According to PBEsol+U, HfZrTiGeO₈ [I4̄, no. 82] (remark: doubtful: it includes the strain energy of another functional's geometry) has a formation energy referenced to the I4̄ phases of HfZrGe₂O₈ and HfZrTi₂O₈ of -8.100 meV atom⁻¹.